w-BN [P63mc]
functional: rVV10
relative total energy (P63/mmc phase taken as zero): 113.5 meV/atom